First-principles data

Within r²SCAN+rVV10//rev-vdW-DF2, F-covered NiSi(111) surface with Ni/Si termination (atomic F adlayer) (1.16 nm² cell) (remark: not checked against measurements; the surface itself rearranges; at best metastable in rev-vdW-DF2; lies above a mixture of thinner and denser layers in rev-vdW-DF2; may be far too high, as forms that rebuild the surface were set aside) is found to have a mean formation energy per adsorbate (13.0 per nm², against F2(g)) of -3.97 eV.
an adlayer of dmpd on Ru(10-11) (0.93 nm² cell, dmpd: 2,4-dimethylpentadienyl) was studied in RPBE//rev-vdW-DF2 (remark: not checked against measurements), where its mean formation energy per adsorbate (1.1 per nm², against CH4(g) and H2(g)) equals 6.64 eV and its mean formation energy per adsorbate (2.2 per nm², against CH4(g) and H2(g)) equals 7.35 eV.
Within r²SCAN+rVV10//rev-vdW-DF2, N/t-WSi2(112) adlayer system with atomic N on the Si termination (1.24 nm² cell) (remark: not checked against measurements; the surface itself rearranges) is found to have a mean formation energy per adsorbate (4.8 per nm², against N2(g)) of -1.04 eV, a mean formation energy per adsorbate (7.2 per nm², against N2(g)) of -0.98 eV and a mean formation energy per adsorbate (9.6 per nm², against N2(g)) of -0.91 eV.
a layer of adsorbed NH2 on Si-terminated TiSi(210) (lattice parameters b < c < a) (0.97 nm² cell) was studied in RPBE//rev-vdW-DF2 (remark: not checked against measurements; lies above a mixture of thinner and denser layers in rev-vdW-DF2), where its mean formation energy per adsorbate (10.3 per nm², against NH3(g) and H2(g)) equals 0.26 eV.
an adlayer of atomic Cl on Ni-terminated δ-Ni2Si(100) (axes b < a < c) (1.05 nm² cell) was studied in RPBE//rev-vdW-DF2 (remark: not checked against measurements), where its mean formation energy per adsorbate (1.0 per nm², against Cl2(g)) equals -1.78 eV, its mean formation energy per adsorbate (1.9 per nm², against Cl2(g)) equals -1.74 eV, its mean formation energy per adsorbate (3.8 per nm², against Cl2(g)) equals -1.65 eV, its mean formation energy per adsorbate (5.7 per nm², against Cl2(g)) equals -1.56 eV, its mean formation energy per adsorbate (7.6 per nm², against Cl2(g)) equals -1.50 eV and its mean formation energy per adsorbate (8.6 per nm², against Cl2(g)) equals -1.30 eV.
N-covered Mo5Si3(110) surface with Si termination (atomic N adlayer) (1.01 nm² cell) was studied in optB88-vdW//rev-vdW-DF2 (remark: not checked against measurements; the surface itself rearranges), where its mean formation energy per adsorbate (14.9 per nm², against N2(g)) equals -0.80 eV and its mean formation energy per adsorbate (17.9 per nm², against N2(g)) equals -0.69 eV.
an adlayer of MoCp on Mo(110) (1.12 nm² cell) was studied in rev-vdW-DF2 (remark: not checked against measurements), where its mean formation energy per adsorbate (0.9 per nm², against Mo(s), CH4(g) and H2(g)) equals 4.99 eV, its mean formation energy per adsorbate (2.7 per nm², against Mo(s), CH4(g) and H2(g)) equals 4.37 eV, its mean formation energy per adsorbate (3.6 per nm², against Mo(s), CH4(g) and H2(g)) equals 4.51 eV and its mean formation energy per adsorbate (4.5 per nm², against Mo(s), CH4(g) and H2(g)) equals 4.91 eV.
Within optB88-vdW//rev-vdW-DF2, an adlayer of atomic C on Si-terminated C49-TiSi2(021) (axes a < c < b) (1.36 nm² cell) (remark: not checked against measurements) is found to have a mean formation energy per adsorbate (0.7 per nm², against CH4(g) and H2(g)) of 1.21 eV, a mean formation energy per adsorbate (2.2 per nm², against CH4(g) and H2(g)) of 1.21 eV, a mean formation energy per adsorbate (3.7 per nm², against CH4(g) and H2(g)) of 1.20 eV, a mean formation energy per adsorbate (5.9 per nm², against CH4(g) and H2(g)) of 1.59 eV and a mean formation energy per adsorbate (7.4 per nm², against CH4(g) and H2(g)) of 1.70 eV.
an adlayer of EtCp on Ir(211) (1.82 nm² cell) was studied in rev-vdW-DF2 (remark: not checked against measurements), where its mean formation energy per adsorbate (0.5 per nm², against CH4(g) and H2(g)) equals 4.06 eV, its mean formation energy per adsorbate (1.1 per nm², against CH4(g) and H2(g)) equals 4.09 eV, its mean formation energy per adsorbate (1.6 per nm², against CH4(g) and H2(g)) equals 4.21 eV, its mean formation energy per adsorbate (2.2 per nm², against CH4(g) and H2(g)) equals 4.30 eV, its mean formation energy per adsorbate (2.7 per nm², against CH4(g) and H2(g)) equals 4.81 eV and its mean formation energy per adsorbate (3.3 per nm², against CH4(g) and H2(g)) equals 5.22 eV.
an adlayer of MoCp on Mo/Si-terminated tetragonal MoSi2(110) (1.61 nm² cell) was studied in r²SCAN+rVV10//rev-vdW-DF2 (remark: not checked against measurements; lies above a mixture of thinner and denser layers in rev-vdW-DF2), where its mean formation energy per adsorbate (1.2 per nm², against Mo(s), CH4(g) and H2(g)) equals 5.35 eV and its mean formation energy per adsorbate (3.1 per nm², against Mo(s), CH4(g) and H2(g)) equals 5.58 eV.
Within r²SCAN+rVV10//rev-vdW-DF2, an adlayer of iPr-amd on Co(0001) (1.33 nm² cell, iPr-amd: N,N'-diisopropylacetamidinate) (remark: not checked against measurements; at best metastable in rev-vdW-DF2; a forced packing, past saturation; its magnetic state may differ from rev-vdW-DF2's; the program warned about an electronic state) is found to have a mean formation energy per adsorbate (3.0 per nm², against CH4(g), NH3(g) and H2(g)) of 8.18 eV.
NH2* on Rh(111) (1.01 nm² cell) was studied in optB88-vdW//rev-vdW-DF2, where its mean formation energy per adsorbate (1.0 per nm², against NH3(g) and H2(g)) equals -0.48 eV, its mean formation energy per adsorbate (4.0 per nm², against NH3(g) and H2(g)) equals -0.41 eV, its mean formation energy per adsorbate (6.0 per nm², against NH3(g) and H2(g)) equals -0.34 eV, its mean formation energy per adsorbate (7.9 per nm², against NH3(g) and H2(g)) equals -0.30 eV and its mean formation energy per adsorbate (11.9 per nm², against NH3(g) and H2(g)) equals 0.07 eV.